With HSE, we obtain for L12 TaRh₃ a density of states within about 0.4 eV of the Fermi level of 0.395 states/eV per atom.
Calculations on ordered Ta₀.₅Nb₀.₅Ru₂Rh (P4/mmm, No. 123) with HSEsol yield a density of states within about 0.4 eV of the Fermi level of 0.710 states/eV per atom.